First-principles data

HfZrO4 (Pc), Y on Zr's site next to interstitial H, polar orthorhombic phase, Hf and Zr in alternate (001) planes, charge -1, spin 1/2, about C1 symmetry, nucleus: Zr with 7 O at 2.11 to 2.28 Å and 1 H at 2.50 Å, with the most spin
functional: DD-PBE0 on HSE06 geometries
remark: hardly checked against measurements for such a metal; this charge is never the stable one; much of the isotropic part may be the PAW potential's error; the isotropic part is numerically unsure by about 3 MHz; the orbital term is left out, and may be large; the isotropic part lacks core polarization
isotropic ⁹¹Zr hyperfine coupling a: 50.5 MHz

surface reaction HCHO_ads → CH2_ads + O_ads on Ru(0001) with 11.8 × 10¹⁴ cm⁻² of preadsorbed O, 1.02 nm² cell
functional: rev-vdW-DF2
remark: this method missed its lab check on clean surfaces' barriers; the barrier may be too high, as the path starts above the reactants' lowest state; the layer rearranges into a higher form than its reference, and a lower one may exist
activation barrier from the adsorbed reactant: 1.31 eV
reverse activation barrier from the separately adsorbed products: 1.27 eV
energy of the transition state relative to the gas-phase reactant: 0.80 eV
energy of the transition state less that on the clean surface, both relative to the gas: 1.36 eV

rhombohedral LaAlO3, O vacancy next to Ca incorporated on the La sublattice, in its lowest form at each charge
functional: r2SCAN meta-GGA
remark: rough, as the host's stress is far from linear; the supercell may bias an open shell's anisotropy; not checked against measurements
lowest principal value of the elastic dipole (positive if it expands the crystal) (charge 0): -5.7 eV
middle principal value of the elastic dipole (positive if it expands the crystal) (charge 0): -3.6 eV
highest principal value of the elastic dipole (positive if it expands the crystal) (charge 0): -3.1 eV

amorphous oxide of In and Zn in the atomic ratio 5:1, O atom (bonded to 3 In at 2.07 to 2.12 Å), defect-free, quenched sample 4
functional: r2SCAN meta-GGA
remark: such values missed their lab check; a learned potential made the glass
quadrupole coupling C_Q of ¹⁷O: 5.87 MHz
field-gradient asymmetry η: 0.32

In-Ga-Zn oxide (amorphous, 3:1:1 metal atomic ratio), O vacancy holding one H (charge -1; with two electrons trapped on metals)
functional: r2SCAN meta-GGA
remark: not checked against measurements; a learned potential made the glass; with the core hole its sign may differ; most sites may ionize in a larger cell; some sites aren't minima in HSE06; some sites include a lasting rearrangement of the glass; most sites are probably less stable than at charge +1
scatter (1σ) of the initial-state O 1s binding-energy shift (among 30 sites, each averaged over the O within 4 Å of the defect, relative to the same atoms without it): 0.07 eV

adlayer of CN on the Al-terminated (110) facet of ZrAl3 in the D0₂₃ structure, 1.47 nm² cell
functional: rev-vdW-DF2
remark: not checked against measurements; the surface itself rearranges; at best metastable in rev-vdW-DF2; may be far too high, as forms that rebuild the surface were set aside
mean formation energy per adsorbate (10.2 per nm², against CH4(g), NH3(g) and H2(g)): 2.19 eV

gallium on the silicon site near the interface of a-SiO2 on a-InGaZnO4, 1.0 Å into the amorphous SiO2 from interface 2, at a site bonded to 4 O
functional: HSE06 hybrid DFT
remark: one site in one model; shallow levels aren't counted
stable charge with the Fermi level at the VBM of amorphous InGaZnO4: 1 e
stable charge with the Fermi level at the CBM of amorphous InGaZnO4: -1 e

gaseous Ti(GeH2I)I3
functional: ωB97X-D3(BJ)
remark: a species has a lower, rearranged form
dipole moment: 1.73 D

Pt (Fm-3m, cubic), tantalum on the platinum sublattice at the γ_us configuration for (111) slip by 1/6[11-2]
functional: r2SCAN meta-GGA
remark: not checked against measurements
segregation energy (on the site nearest the fault plane, negative if bound): -0.049 eV
segregation energy (on the lowest site near the fault, negative if bound): -0.085 eV
change in the fault energy per 1% of sites (estimated for a dilute random solution): -7.2 mJ/m²

interstitial H in amorphous In2O3 (in cells of 150 atoms), mean over sites
functional: r2SCAN meta-GGA
remark: a learned potential made the glass; not checked against measurements; the RPA puts such levels lower in energy; some of its traps are shallow in r2SCAN, and may ionise in a larger cell
transition level below conduction band (+1/-1): -1.44 eV
transition level below conduction band (+1/-1, after any downhill hop at each charge): -1.48 eV

SnS2 (P-3m1, trigonal), 1T polytype, in shear on (0001) along [-1100], other stresses relaxed
functional: r²SCAN+rVV10
remark: the indices depend on the axes' setting, which may be turned 180° about c from the usual one
lowest phonon frequency (over a small supercell's wavevectors without the translations, negative if imaginary, at 10.5% shear strain): 1.68 THz

Ti2N (P4_2/mnm, tetragonal), I_{i} migration, in the fastest direction, along [001], under 1 bar of I2, as if the solution stayed dilute and no compound formed
functional: RPBE + harmonic transition-state theory on rescaled r²SCAN geometries and vibrations
remark: not checked against measurements; the lowest interstitial has a host atom off its site, which may take a high barrier to reach; in the undisturbed crystal it would dissolve less, bind to vacancies more strongly and perhaps move faster; the small cell strains the interstitial, raising its energy; the small cell strains the saddle, raising its energy; one saddle of the network is mostly a move of host atoms, with an assumed prefactor; reaching this path from the most stable site may cost more
log10 of the permeability in atoms/(m s) (100 °C): -84.0
log10 of the permeability in atoms/(m s) (400 °C): -39.3
log10 of the permeability in atoms/(m s) (800 °C): -18.4

decomposition of AlH(CH3)2* to Al(CH3)2* + H* over aluminum-terminated Al3Ti(110) with preadsorbed chlorine (10.0 atoms/nm²), 1.4 nm² cell
functional: harmonic transition-state theory on optB88-vdW//rev-vdW-DF2
remark: the same calculation in rev-vdW-DF2 missed its lab check on clean surfaces' barriers; the layer has a lower arrangement that the search missed; the barrier may be far too high, as the path may not begin at the reactant's lowest pose; the saddle has no imaginary mode on a rigid slab; the surface itself rearranges; may include a further rebuilding of the surface; any barrier to entering the layer is left out
log10 of the reaction probability per collision from the gas (300 °C, if the layer doesn't block it): 0.0

TaN(001)/amorphous Al2O3/TaN(001) with an excess of 4.8 O atoms nm⁻², Al atom (bonded to 5 O at 1.90 to 1.97 Å and 1 F at 1.91 Å; bonded to the added F; 4.0 Å into the amorphous Al2O3 from the electrode's outer plane) at F on O's site (2.1 Å into the amorphous Al2O3 from the electrode's outer plane) in a stack
functional: PBEsol ΔSCF on r²SCAN geometries
remark: atoms' shifts narrowly missed their lab check; one small model of the interface; the stack has a lower, rebuilt form; the oxide's binding energies are probably too high
core-level Al 2p binding energy (from the Fermi level, calibrated to one measured line): 76.02 eV

Pca2₁ ZrO2 with 12.5% Gd on cation sites and 6.25% F on anion sites, stress-free, one quasi-random Zr28Gd4O60F4 cell, lowest unconstrained path found for polarization reversal in 32 formula units
functional: DFT-LDA
remark: not checked against measurements
switching barrier: 36.1 meV per formula unit

monoclinic HfO2 (P21/c), N on O's site next to Ta on Hf's site, charge +1, spin 1/2, on the O site with 3 Hf at a mean 2.08 Å, about C1 symmetry
functional: DD-PBE0 on HSE06 geometries
remark: this charge is never the stable one
net spin on all the Hf atoms: 0.00 electrons
net spin on all the N atoms: 0.83 electrons
net spin on all the O atoms: 0.19 electrons
net spin on all the Ta atoms: -0.01 electrons